DFT results

At the r²SCAN+rVV10 level, a trigonal ZrTaTe4(0001) slab (space group P-3m1) shows a surface energy of 0.20 J/m².

According to r2SCAN, the (110) surface of ScCoNiSn (space group F-43m) has a surface energy of 1.56 J/m².

At the r2SCAN level, the (110) surface of Cu2CdSiTeS3 (space group Pmn21) shows a surface energy of 0.24 J/m².

According to r2SCAN, the (10-10) surface of GaSiO3 (space group P-31m) has a surface energy of 1.36 J/m².

At the r2SCAN level, the (110) surface of YCu4Al (space group Cmmm) shows a surface energy of 1.55 J/m².

At the r2SCAN level, a hexagonal Zr5Pb3(10-10) slab (space group P63/mcm) shows a surface energy of 1.37 J/m².

At the r2SCAN level, a hexagonal Sc3Sn(30-31) slab (space group P63/mmc) shows a surface energy of 1.19 J/m².

According to r²SCAN+rVV10, the (211) surface of Cu3AsTe4 (space group I-42m) has a surface energy of 0.47 J/m².

At the r2SCAN level, a tetragonal Ba2AgScO4(101) slab (space group P4/mmm) shows a surface energy of 0.85 J/m².

At the r2SCAN level, the (0001) surface of Ta3AlC2 (space group P63/mmc) shows a surface energy of 2.62 J/m².

According to r²SCAN+rVV10, the (111) surface of Pb3SnTe4 (space group P4/mmm) has a surface energy of 0.37 J/m².

According to r2SCAN, a FeSi-type osmium monosilicide(110) slab has a surface energy of 2.41 J/m².